{"formula": "pristine Rh(111) surface", "case": "reaction Me* → CH2* + H* (ligand's decomposition on a metal; following CH4 → Me* + H), 0.99 nm² supercell", "xc": "r2SCAN+rVV10", "remark": "not checked against measurements; r2SCAN+rVV10's magnetism here may be an artefact; the initial surface has a lower form", "energy of reaction [eV]": -0.28}
{"formula": "the reaction CCCC(CF2)O* → CCCC(CF)O* + F* on Al/Cu-terminated θ-CuAl2(101)", "xc": "rev-vdW-DF2", "remark": "not checked against measurements; the surface itself rearranges", "reaction energy E_rxn, non-interacting separate adsorbates [eV]": -1.56}
{"formula": "CHCCHCHO* fragmentation step giving CCHCHO* + CH* on an Pt(111) slab", "xc": "RPBE//rev-vdW-DF2", "remark": "not checked against measurements", "reaction energy E_rxn, non-interacting separate adsorbates [eV]": -0.74}
{"formula": "step TiF4* + SiH3* → TiF3* + SiH3F* on the Si/Ti-terminated (131) facet of C54-TiSi2 (axes a < b < c)", "xc": "r2SCAN+rVV10//rev-vdW-DF2", "remark": "this method puts whole depositions too far uphill", "reaction energy E_rxn, non-interacting separate adsorbates [eV]": 0.23}
{"formula": "LaF3(0001)", "case": "ligand transfer F* + Ga(CH3)3 → CH3* + GaF(CH3)2, which hands CH3 to a top La atom (originally bonded to 9 F), 1.33 nm² cell", "xc": "rev-vdW-DF2//r2SCAN+rVV10", "remark": "not checked against measurements; the ligand ends on another atom", "energy of reaction between the separated reactants and the separated products [eV]": 1.60, "energy to desorb the gaseous product [eV]": 0.80}
{"formula": "Ru(10-10) with 1.1 Br per nm² on its terrace", "case": "etch step *RuBr + *Br → RuBr2(g) (the Ru is an adatom, and takes Br from the terrace), 0.92 nm² cell", "xc": "r2SCAN+rVV10", "remark": "not checked against measurements; its electronic state is in doubt; r2SCAN+rVV10's magnetism here may be an artefact; the open-shell product is less sure", "reaction energy to the separated products [eV]": 6.39}
{"formula": "H-terminated AlN(0001)-(2×2) with N adatoms", "case": "reaction CH3(g) + H* → CH4(g) (abstraction by a radical) at a surface N adatom, 1.00 nm² supercell", "xc": "rev-vdW-DF2//r2SCAN+rVV10", "remark": "not checked against measurements", "E(separated products) − E(separated reactants) [eV]": 0.29, "reaction energy excluding product desorption (separated reactants to adsorbed products) [eV]": 0.19, "desorption energy of the volatile product [eV]": 0.10}
{"formula": "Al(CH3)3I* + MoO2I* → Al(CH3)2I* + MoO2(CH3)I* on Mo(111)", "xc": "RPBE//rev-vdW-DF2", "remark": "this method puts whole depositions too far uphill; a pose with a barely broken bond is lower", "reaction energy E_rxn, non-interacting separate adsorbates [eV]": -1.06}
{"formula": "elementary step AlCl3* + NiCl2* → AlCl4* + NiCl* on Al-terminated Ni2Al3(10-11)", "xc": "RPBE//rev-vdW-DF2", "remark": "this method puts whole depositions too far uphill", "reaction energy E_rxn, non-interacting separate adsorbates [eV]": 0.66}
{"formula": "amorphous InGaZnO4 with a surface OH density of 6.9 nm⁻²", "case": "reaction O-H* + Zr(NEtMe)4 → O-Zr(NEtMe)3* + HNEtMe (first ligand exchange), cell area 1.16 nm²", "xc": "RPBE//r2SCAN+rVV10", "remark": "not checked against measurements; one patch of a glass that a learned potential made; the path is probably at a poor site", "net energy change from isolated reactants to isolated products [eV]": -0.56, "energy change on going from infinitely separated reactants to surface-bound products, before any desorb [eV]": 0.37, "energy of desorption of the volatile reaction product [eV]": -0.93}
{"formula": "densified vitreous SiO2", "case": "reaction Si-O + NH3 → Si-NH2 + H-O of one molecule with one Si-O bond, for one 1.64 Å Si–O bond chosen for its low-energy transition state, attacked Si coordinated by 4 O, leaving O by 2 Si, Si–O–Si angle 122°", "xc": "rev-vdW-DF2 on r2SCAN+rVV10 geometries", "remark": "the same calculation in r2SCAN+rVV10 missed its lab check on reaction energies; the glass is a bond-switching model", "product-state energy with the free molecule plus empty glass as the zero of energy (negative = more stable) [eV]": 0.02}
{"formula": "β-Si3N4(0001) with 6.0 Cl and 6.0 NH per nm²", "case": "etch step (*N)2(*NH)SiCl + HCl(g) → (*N)(*NH)SiCl2 + *NH (HCl breaking the Si-N back bond (to *N)), 1.50 nm² cell", "xc": "HSE06-D3(BJ)//r2SCAN+rVV10", "remark": "not checked against measurements; the product is barely a minimum", "E(product) − E(separated reactants) [eV]": 2.52}
{"formula": "cleavage of SiH4* into SiH3* and H* on the (111) face of Ni/Si-terminated NiSi predosed with 1.3 iPr-amd per square nanometre", "case": "1.54 nm² cell, iPr-amd: N,N'-diisopropylacetamidinate", "xc": "optB88-vdW//rev-vdW-DF2", "remark": "not checked against measurements; an adsorbed state may be short-lived", "reaction energy E_rxn, non-interacting separate adsorbates [eV]": -0.95}
{"formula": "bare α-Al2O3(0001)", "case": "reaction SiH2(NHtBu)2 → SiH2(NHtBu)* + NHtBu* (dissociative adsorption), 1.37 nm² cell", "xc": "HSE06-D3(BJ)//r2SCAN+rVV10", "remark": "not checked against measurements; other bonds change too", "energy of reaction from isolated reactants to product [eV]": -3.76}
{"formula": "surface reaction SiF3_ads → SiF2_ads + F_ads on CoSi2(110), Co/Si termination", "xc": "r2SCAN+rVV10//rev-vdW-DF2", "remark": "not checked against measurements", "reaction energy E_rxn, non-interacting separate adsorbates [eV]": 0.41}
{"formula": "the reaction cyclo[CH(CH3)CH2CH2CH2CH2]* → cyclo[C(CH3)CH2CH2CH2CH2]* + H* on Ir(100)", "xc": "RPBE//rev-vdW-DF2", "remark": "not checked against measurements", "reaction energy E_rxn, non-interacting separate adsorbates [eV]": 0.14}
{"formula": "reaction C2H2* → 2 CH* on Ru/Si-terminated CsCl-type RuSi(110) precovered with 14.4 Si per nm²", "case": "supercell area of 0.97 nm²", "xc": "optB88-vdW//rev-vdW-DF2", "remark": "not checked against measurements; the surface itself rearranges; an adsorbed state may be short-lived", "reaction energy E_rxn, non-interacting separate adsorbates [eV]": -1.32}
{"formula": "reaction Si3H8* → SiH3SiH2* + SiH3* on Co/Si-terminated CoSi(100) precovered with 1.9 (EtCp) per nm²", "case": "supercell area of 1.56 nm²", "xc": "rev-vdW-DF2", "remark": "not checked against measurements; it may split as it lands", "reaction energy E_rxn, non-interacting separate adsorbates [eV]": -1.02}
{"formula": "AlH(CH3)2* → Al(CH3)2* + H* on Cl-precovered Al/Sc-terminated Al3Sc(111) (8.6 Cl/nm²)", "case": "supercell area of 1.16 nm²", "xc": "RPBE//rev-vdW-DF2", "remark": "this method puts whole depositions too far uphill; the layer rearranges into a higher form than its reference, and a lower one may exist", "reaction energy E_rxn, non-interacting separate adsorbates [eV]": -0.74}
{"formula": "reaction Al(acac)Cl* → Al(acac)* + Cl* on Al/Cu-terminated η2-CuAl(001) (axes b < c < a)", "case": "acac: acetylacetonate", "xc": "r2SCAN+rVV10//rev-vdW-DF2", "remark": "this method puts whole depositions too far uphill", "reaction energy E_rxn, non-interacting separate adsorbates [eV]": 0.77}
{"formula": "Si(100)-2×1 saturated with coadsorbed NH2 and H (one pair per dimer, all NH2 on one side of the row)", "case": "reaction N-H* + SiH2(NEt2)2 → N-SiH2(NEt2)* + HNEt2 (first ligand exchange), cell area 1.18 nm²", "xc": "r2SCAN+rVV10", "remark": "not checked against measurements; the by-product is still bonded", "energy change on going from infinitely separated reactants to surface-bound products, before any desorb [eV]": -0.11, "energy of desorption of the volatile reaction product [eV]": 0.33}
{"formula": "(110) facet of MgF2", "case": "ligand transfer F* + B(CH3)3 → CH3* + BF(CH3)2, which hands CH3 to a top Mg atom (originally bonded to 5 F), 1.58 nm² supercell", "xc": "ωB97M-V//r2SCAN+rVV10", "remark": "not checked against measurements; the product has a lower form", "energy of reaction between the separated reactants and the separated products [eV]": 2.33, "energy to desorb the gaseous product [eV]": 1.15}
{"formula": "the reaction Ta(CH3)(NH)Cl* → Ta(CH3)(NH)* + Cl* on N-terminated ε-TaN(10-11)", "xc": "rev-vdW-DF2", "remark": "this method puts whole depositions too far uphill", "reaction energy E_rxn, non-interacting separate adsorbates [eV]": 0.28}
{"formula": "CH2C* decomposition to CH2* + C* on Si-terminated HfSi (210) (axes ordered b < c < a)", "xc": "rev-vdW-DF2", "remark": "not checked against measurements; the surface itself rearranges", "reaction energy E_rxn, non-interacting separate adsorbates [eV]": 0.56}